Computed values

With r2SCAN, we obtain for an O atom (bonded to 1 Ga and 3 Zn at 1.90 to 2.08 Å) in InGaZnO4 (amorphous) (defect-free, quenched sample 3) (remark: such values missed their lab check; a learned potential made the glass) a ¹⁷O C_Q of -3.33 MHz and a quadrupolar asymmetry parameter η_Q of 0.64.